When Ni4S5F3 [Imm2, no. 44] is calculated with DFT (PBEsol), the calculated VBM–CBM gap is 0.00 eV.
When ordered W0.75Mo0.25S0.5Te1.5 [Pm, no. 6] (at a pressure of 4 GPa) is calculated with DFT-LDA, the calculated VBM–CBM gap is 0.00 eV.
We ran DFT (PBE) on Ba2ZrTiO6 [P4mm] (+3% biaxial strain in the (110) plane, other dimensions held) and found that its nearest-neighbor distance averaged over all atoms is 2.196 Å, its shortest Zr nearest-neighbour distance is 2.028 Å and its maximum first-shell bond length around zirconium is 2.419 Å.
We ran DFT-LDA on ordered Hf0.5Zr0.25Ti0.25S2 [P-42m, no. 111] (remark: doubtful) and found that its harmonic average of the effective mass of holes over crystal directions is 0.728 m_0.
When MgCo6Si6 [P6/mmm] is calculated with DFT (PBEsol), the N(E) within ~0.4 eV of E_F is 0.526 states/eV per atom.
We ran DFT (PBE) on θ-TaN [P-6m2, no. 187] (+3% biaxial strain parallel to (0001), zero out-of-plane strain) and found that its nearest-neighbor distance averaged over all atoms is 2.277 Å, its shortest Ta nearest-neighbour distance is 2.277 Å and its maximum first-shell bond length around tantalum is 2.277 Å.
When ordered Ga0.5Al0.5As0.5Sb0.5 [R3m, no. 160] is calculated with DFT (PBE) (remark: doubtful), the shear modulus (VRH average) is 30.23 GPa, the Young's modulus E in the Hill approximation is 76.04 GPa, the C11 is 93.96 GPa, the C12 is 33.52 GPa, the C13 is 26.56 GPa and the C33 is 109.8 GPa.
We ran DFT (PBE) on Si3N4 [P6_3/m, no. 176] (same cell size and shape as Ge3N4) and found that its nearest-neighbor distance averaged over all atoms is 1.846 Å and its mean distance between the silicon site and the 4 closest atoms is 1.851 Å.
We ran DFT (PBEsol) on PbSn4S5 [I4/mmm, no. 139] and found that its lowest zone-center optical phonon frequency (negative if imaginary) is 27.47 cm-1.
When ZrCu2Hg [Fm-3m, no. 225] is calculated with DFT (PBE), the E_f is -0.15 eV per atom.
When Sn5Ge3O8 [Imm2] is calculated with rVV10 (remark: doubtful), the harmonic average of the effective mass of holes over crystal directions is 1.544 m_0.
We ran DFT-LDA on Hf2ZrS5Te [P3m1] (+1.6% biaxial strain in the (0001) plane) (remark: doubtful) and found that its N(E) within ~0.2 eV of E_F is 0.141 states/eV per atom.
When Sb3B5N8 [P3m1] is calculated with DFT-LDA, the N(E) within ~0.4 eV of E_F is 0.082 states/eV per atom.
When InS [P6_3/mmc, no. 194] is calculated with r2SCAN+rVV10+SOC, the C13 is 13.82 GPa, the C33 is 36.88 GPa, the C44 is 10.41 GPa and the Voigt-Reuss-Hill Poisson ratio ν_VRH is 0.270.
We ran DFT (PBEsol) on ordered Ga1.5Al0.5O3 [Cm, no. 8] ((001) biaxial strain, ε = +1.5%) and found that its strain-induced change in total energy is 4.174 meV/atom and its direction-averaged in-plane stress σ_ip (positive for tension) is 5.017 GPa.
We ran rev-vdW-DF2 on PbZnSe2 [R3m, no. 160] and found that its conduction-band effective mass is 0.43 m_0.
When Ta2W3Nb [Cmm2, no. 35] is calculated with DFT (PBEsol), the crystal density is 16.83 g/cm^3, the nearest-neighbor distance averaged over all atoms is 2.739 Å, the unit cell dimension a is 3.191 Å, the unit cell dimension b is 4.559 Å, the c is 13.65 Å and the mean distance between the niobium site and the 8 closest atoms is 2.801 Å.
When inverse spinel Fe3O4 (uniaxially strained by +2.4% along [111], zero transverse strain) is calculated with CHGNet 0.3.0 (machine-learned potential) (remark: not the ground state), the strain-induced change in total energy is -2.699 meV/atom and the uniaxial stress (+ tensile, − compressive) is 1.723 GPa.
We ran MS2 on NaMgSb [P4/nmm, no. 129] and found that its calculated VBM–CBM gap is 1.19 eV.
When In3P2As [P3m1, no. 156] is calculated with PET-OMat-S (machine-learned potential), the volume per atom is 27.5 A^3/atom.
When RbAu3PI [P3m1, no. 156] is calculated with PET-OMat-S (machine-learned potential), the volume per atom is 34.9 A^3/atom.
We ran DFT-LDA on SrO [P4/nmm, no. 129] (remark: doubtful: the cell is unstable against strain in DFT) and found that its C11 is 0.09 GPa, its C12 is 262.0 GPa, its C13 is -5.67 GPa, its C33 is 104.4 GPa and its C44 is 8.68 GPa.
When monoclinic ZrO2 [P2_1/c, no. 14] (-2.25% biaxial strain parallel to (010), zero out-of-plane strain) is calculated with DFT-LDA, the maximum first-shell bond length around zirconium is 2.170 Å.
We ran rev-vdW-DF2 on ZnSn3O4 [P4mm, no. 99] and found that its conduction-band effective mass is 0.57 m_0.
When Hf3Ti5Si8 [Pm] is calculated with rVV10, the N(E) within ~0.4 eV of E_F is 0.392 states/eV per atom.
When ordered Ta1.5Nb1.5Pb [R32, no. 155] (+2.4% biaxial strain parallel to (0001), zero out-of-plane strain) is calculated with DFT (PBEsol), the N(E) within ~0.2 eV of E_F is 1.066 states/eV per atom.
When CoNi3Si8 [C2/m, no. 12] ((010) biaxial strain, ε = +1.5%) is calculated with GFN1-xTB (tight binding), the volume per atom is 14.7 A^3/atom.
When NaLiNi2O4 [Imma] is calculated with PBE+U, the volume per atom is 9.4 A^3/atom.
We ran PET-OMAD-S (machine-learned potential) on ZrS2 [P21/c] (+1.6% biaxial strain in the (010) plane) and found that its volume per atom is 20.2 A^3/atom.
We ran TPSS on AlSc2N3 [C2/m] (remark: doubtful: it includes the strain energy of another functional's geometry) and found that its relative energy vs. the C2/m ordering with 50% heteroatomic pairs is -49.25 meV/atom.
When ZrSiC2 [Cm, no. 8] (at a pressure of 6 GPa) is calculated with optB86b-vdW, the calculated smallest direct gap is 0.258 eV.
We ran DFT (PBEsol) on a two-dimensional structure of GeSb2Se2Te2 (uniaxial Δa/a_0 = +2.25%, with a the shortest lattice vector) (remark: doubtful) and found that its VBM depth below vacuum is 5.64 eV.